crystal; space group; case; method; remark; smallest-magnitude principal value of the ⁵¹V hyperfine tensor [MHz]; intermediate-magnitude principal value of the ⁵¹V hyperfine tensor [MHz]; strongest principal component of the vanadium-51 hyperfine coupling [MHz]; core part of the ⁵¹V Fermi-contact hyperfine constant AFC [MHz]
4H-SiC; P63mc; vanadium substituting for Si adjacent to Ga substituting for Si, 4H polytype, charge -1, spin 1/2, on the hexagonal site of Si and the quasi-cubic site of Si, about Cs symmetry, nucleus: V with 4 C at 1.92 to 1.98 Å, part of the defect and with the most spin; HSE06; "transition-metal guests' couplings missed their lab check; the orbital term is left out, and may be large"; 28.5; 30.1; -252; -252